First-principles data

* Zr atom inserted into amorphous Ta50N32O18, largest-void insertion with ionic relaxation, mean of the per-site values: RPBE on r²SCAN geometries (remark: not checked against measurements; a learned potential made the glass; an estimate, as the glass settled further at some sites) solution energy (against bulk Zr) -0.84 eV
* hafnium diboride (P6/mmm), Hf-site Si (Si_Hf): RPBE on r²SCAN geometries (remark: not checked against measurements; may not be converged with the cell's size) solution energy (against bulk Si and bulk Hf) 5.91 eV
* TiB2 (P6/mmm), F trapped at a vacancy of B, F next to 3 Ti and 4 B, including the vacancy's formation, F taken from F2 gas, removed B referred to the pure element: DFT-r2SCAN (remark: not checked against measurements) solution energy (without zero-point energy) 3.45 eV, solution energy (with zero-point energy) 3.50 eV
* RhAl (Pm-3m), Cd on Al's site, rich limits set by the pure elements or spontaneous vacancies, ignoring other compounds: PBEsol on r²SCAN geometries (remark: not checked against measurements) solution energy (Rh-rich, Cd from bulk Cd) -0.19 eV, solution energy (Al-rich, Cd from bulk Cd) 1.75 eV